First-principles data

| Compound | Case | Functional | Remark | Activation barrier from the adsorbed reactant [eV] | Energy of the transition state relative to the gas-phase reactant [eV] |
|---|---|---|---|---|---|
| decomposition of adsorbed Ir(acac)(CO)2 to adsorbed Ir(CO)2 and adsorbed acetylacetonate on the (100) surface of iridium | acac: acetylacetonate | rev-vdW-DF2 | this method missed its lab check; it probably has a faster way to split; only an estimate, as no saddle converged | 0.56 | -2.91 |